r2SCAN+rVV10 run on P42/n Zr3Ge(100) on Pnnm FeP2(101) finished: shortest distance across the interface = 2.47 Å, interfacial dipole = -1.25 eV
HSE06 run on interfacial carbon impurity on silicon lattice sites, NiSi(212) on Si(001), 1.69×10¹⁴ atoms/cm² (remark: another sort of site lies lower; an idealized interface; the same calculation in r2SCAN failed its lab check) finished: n-type SBH modulation by the interfacial dopant, relative to the undoped contact = -0.01 eV
r2SCAN+rVV10 with HSE06 band edges run on film of Rh (001) on CaTiO3 (001) finished: electron injection barrier = 0.59 eV
r2SCAN+rVV10 run on P6/mmm TaB2(10-11) on Ia-3 Lu2O3(110) (remark: this method failed a lab check: work of separation) finished: work of separation = 1.33 J/m^2
r²SCAN run on Cr3Si deposited on 4H-SiC (0001) finished: energy per unit interface area = 2.72 J/m^2
dielectric-dependent PBE0 run on film of a-La0.6Mg0.4O1.3 on GaN (remark: a learned potential made the glass) finished: calculated forbidden gap width of the dielectric = 5.318 eV
dielectric-dependent PBE0 run on film of a-Zr0.9Hf0.1O2 on single-layer MoTe2 (remark: a learned potential made the glass; this method failed its lab check) finished: calculated forbidden gap width of the dielectric = 5.576 eV
r2SCAN+rVV10 with HSE06 band edges run on Fm-3m Ca (100)/Cmcm Sr3Sn2O7 (100) Schottky contact (remark: this method failed a lab check: a barrier's change between two metals on one substrate) finished: electron injection barrier = -0.20 eV, hole injection barrier = 4.33 eV
r2SCAN+rVV10 with HSE06 band edges run on R-3m Cs2O (10-14)/Pnnm RuP2 (101) junction finished: VBO (Cs2O − RuP2) = -1.85 eV, CBO (Cs2O − RuP2) = -0.63 eV
r2SCAN+rVV10 run on F-43m ZnSe(110) on P-4m2 AlInP2(100) [zincblende (110)], fit 3 (remark: this method missed its lab check) finished: VBO (ZnSe − AlInP2) = -0.37 eV, CBO (ZnSe − AlInP2) = -0.40 eV
r2SCAN+rVV10 with HSE06 band edges run on Pm-3m ZrRu(110) on P213 ZrOS(110) (remark: this method failed a lab check: a barrier's change between two metals on one substrate) finished: electron injection barrier = 0.56 eV, hole injection barrier = 2.92 eV
r²SCAN run on TaNi2 on Ga2AsSb(001) finished: energy per unit interface area = 0.76 J/m^2